DFT results

Mo3Ta (space group P4/mmm), point defect Ta_Mo^× (site 2 of 4), 32-site supercell by BEEF-vdW => density of states within about 0.4 eV of the Fermi energy 0.526 states/eV per atom
Pd3Cu5Co (space group Imm2) by GGA-PBEsol => density of states within about 0.4 eV of the Fermi energy 0.782 states/eV per atom, DOS spin polarization near EF -55.10 %, largest single-site spin moment (m_max) 1.752 μB, CoPd8–CoCu8 mixing energy (I4/mmm endmembers as reference) -55.83 meV/atom
MoTaS3Te (space group Pm) by TASK => density of states within about 0.4 eV of the Fermi energy 0.290 states/eV per atom
In2ZnIr (space group P63/mmc) by GGA-PBEsol => density of states within about 0.4 eV of the Fermi energy 0.233 states/eV per atom
Al5Ag (space group P-3m1) by TM => density of states within about 0.4 eV of the Fermi energy 0.382 states/eV per atom
BiGd2O2 (space group I4/mmm), point defect F_O, 25% F-doped by LDA+U => density of states within about 0.4 eV of the Fermi energy 0.191 states/eV per atom, DOS spin polarization near EF 4.24 %, M_tot per cell 28.1 μB, largest single-site spin moment (m_max) 6.872 μB
Sn6Nb6Sr (space group P6/mmm), point defect Vac_Sn^× (site 3 of 3), 26-site supercell by GGA-PBEsol => density of states within about 0.4 eV of the Fermi energy 0.556 states/eV per atom
Pt2Mg4YSr (space group Pm) by GGA-PBEsol => density of states within about 0.4 eV of the Fermi energy 0.548 states/eV per atom
Sn2W2TeS7 (space group P1) by HSE => density of states within about 0.4 eV of the Fermi energy 0.253 states/eV per atom
HfZrTiTe6 (space group P3m1), Y substituting for Hf, 1 in 4 by rev-vdW-DF2 => density of states within about 0.4 eV of the Fermi energy 0.371 states/eV per atom
HfCu2Si2 (space group I4/mmm), Pb substituting for Si, 1 in 10 by GGA-PBEsol => density of states within about 0.4 eV of the Fermi energy 0.294 states/eV per atom
Ti5Se4 (space group I4/m), Li substituting for Ti (12-fold site), 6.67% Li by r2SCAN+D3(BJ)-ATM => density of states within about 0.4 eV of the Fermi energy 0.678 states/eV per atom
D019 Ti3In (space group P63/mmc), Bi substituting for Ti, 1 in 18 by HISS (remark: doubtful: the average over energy may be far from the value at the Fermi level itself, and can even change the other way) => density of states within about 0.4 eV of the Fermi energy 0.641 states/eV per atom
ZnLa4Mg (space group P4/mmm), point defect Ca_Mg, 1-in-4 replacement by r²SCAN => density of states within about 0.4 eV of the Fermi energy 1.220 states/eV per atom
Ag6Rh2NdLa7 (space group Fmm2) by LDA+U => density of states within about 0.4 eV of the Fermi energy 0.909 states/eV per atom, DOS spin polarization near EF 4.73 %, largest single-site spin moment (m_max) 3.687 μB
RuLiO3 (space group C2/m), point defect Ru_Li^×, 30-site supercell by HSE => density of states within about 0.4 eV of the Fermi energy 0.299 states/eV per atom
Co9MoTi2 (space group R3m) by r²SCAN => density of states within about 0.4 eV of the Fermi energy 0.983 states/eV per atom
Al2CuIr (space group Cmme), point defect Pb_Ir, 1-in-8 replacement by r²SCAN => density of states within about 0.4 eV of the Fermi energy 0.262 states/eV per atom
HfZr6C2N5 (space group Imm2), O substituting for C (next to 2 Hf and 4 Zr), 1 in 4 by BEEF-vdW => density of states within about 0.4 eV of the Fermi energy 0.297 states/eV per atom
CrS2 (space group Pa-3), Cl substituting for S, 12.5% Cl by GGA-PBEsol => density of states within about 0.4 eV of the Fermi energy 0.443 states/eV per atom, DOS spin polarization near EF -24.85 %, M_tot per cell 8.716 μB, largest single-site spin moment (m_max) 2.270 μB
Sn4ZnCu3Sr2 (space group P-4m2), point defect Zn_Sn^× (site 3 of 3), 30-site supercell by HSEsol => density of states within about 0.4 eV of the Fermi energy 0.322 states/eV per atom
Ni7PdFe4 (space group P-1), point defect Ni_Fe^× (next to 3 Fe, 8 Ni and 1 Pd), 24-site supercell by r²SCAN => density of states within about 0.4 eV of the Fermi energy 0.791 states/eV per atom, DOS spin polarization near EF -64.94 %, M_tot per cell 32.48 μB, largest single-site spin moment (m_max) 3.145 μB
ZnPtSc (space group Cmcm), point defect Sc_Zn^×, 36-site supercell by HSE => density of states within about 0.4 eV of the Fermi energy 0.381 states/eV per atom
MoWGe2Si2 (space group P4/mmm), point defect Vac_Mo^×, 24-site supercell by mBEEF => density of states within about 0.4 eV of the Fermi energy 0.216 states/eV per atom
YGeBi (space group Cmcm), point defect Y_Bi^×, 30-site supercell by r²SCAN => density of states within about 0.4 eV of the Fermi energy 0.386 states/eV per atom
Al3GaZn4La2 (space group P-4m2), point defect Ga_Zn^× (site 3 of 3), 30-site supercell by HSE => density of states within about 0.4 eV of the Fermi energy 0.232 states/eV per atom
dimanganese boride (space group I4/mcm), point defect S_B, 1-in-8 replacement by GGA-PBEsol => density of states within about 0.4 eV of the Fermi energy 1.041 states/eV per atom
TlKTe5 (space group Cm), point defect Ba_K, 1-in-4 replacement by GGA-PBEsol => density of states within about 0.4 eV of the Fermi energy 0.223 states/eV per atom
Ca2LaYIr2Zn2 (space group C2) by OFR2 => density of states within about 0.4 eV of the Fermi energy 0.629 states/eV per atom
A15 Mo3Pt (space group Pm-3n), Li substituting for Pt, 1 in 8 by GGA-PBEsol => density of states within about 0.4 eV of the Fermi energy 0.923 states/eV per atom
In2Ga2STe3 (space group Cm) by r²SCAN => density of states within about 0.4 eV of the Fermi energy 0.366 states/eV per atom
Pd4Ag3Cu (space group C2/m), Au substituting for Ag (next to 4 Ag and 8 Pd), 1 in 12 by r2SCAN+SOC => density of states within about 0.4 eV of the Fermi energy 0.529 states/eV per atom